Crystal	Space group	System	Method	Remark	Result
GeIBr2	C2/m	-	MACE-MPA-0+D3(BJ) (machine-learned potential)	-	mean atomic volume 38.6 Å³ per atom
AlScYLaO6	R3	+0.8% biaxial strain parallel to (0001)	PBEsol	-	mean atomic volume 11.8 Å³ per atom
Ge5Si3C6	Cm	-2% biaxial strain in the (001) plane	PET-OMat-S (machine-learned potential)	-	mean atomic volume 12.7 Å³ per atom
Ga3Al2N4P	Cm	-	PBEsol	-	harmonic mean of the directional hole effective masses 0.380 m0
Al5NiCoRu3	P4mm	at p = 4 GPa	HSE06	-	computed electronic band gap 0.00 eV
GaHgCl4	P-1	-	rev-vdW-DF2	-	harmonic mean of the directional hole effective masses 1.470 m0
Cd2PtO4	Cmmm	-	r2SCAN	-	computed electronic band gap 0.91 eV
LaCoGe	P4/nmm	-1.5% biaxial strain in the (001) plane	LDA	-	near-Fermi-level density of states (DOS, window half-width ≈ 0.2 eV) 0.582 states/eV per atom; spin polarisation in the vicinity of the Fermi level 35.21 %; largest on-site spin moment 0.377 μ_B
AlBa2O3Br	P4/nmm	-	PBEsol	without LO-TO splitting	ω_max(Γ) 688 cm-1
Zr2In	Cmcm	-	MACE-MPA-0 (machine-learned potential)	-	mean atomic volume 22.4 Å³ per atom
Se2S	P21	at 4 GPa	MN15-L	-	computed direct gap Eg,dir 1.900 eV
WNi7	I4/mmm	-	EAM (force field)	without LO-TO splitting	ω_max(Γ) 313 cm-1
AuMgCa2N	P4/mmm	keeping the Ca2MgZnN lattice	PBEsol	-	second-order elastic constant C33 122.1 GPa; second-order elastic constant C44 33.24 GPa; νH 0.257; longitudinal sound velocity vl (polycrystalline) 4.481 km/s; transverse elastic wave velocity in the polycrystal 2.564 km/s; elastic Debye temperature θD 312.6 K
Mg2TeCl2	P-3m1	-	rev-vdW-DF2	-	B0 28 GPa
Ni4Pd3Co	P4/mmm	-	EAM (force field)	-	mean atomic volume 12.6 Å³ per atom
corundum-type In2O3	-	under +6.75% shear between [1-100] and [11-20]	r2SCAN	-	energy difference ΔE with respect to the unstrained lattice 12.88 meV/atom; τ_shear 4.735 GPa